Calculated properties

formula	space group	system	method	largest spin moment on one atom [μB]
CrWMn2O8	Amm2	1 + 1 superlattice	r²SCAN+rVV10	4.137
cubic K2RuI6	Fm-3m, no. 225	-	DFT-PBEsol	1.167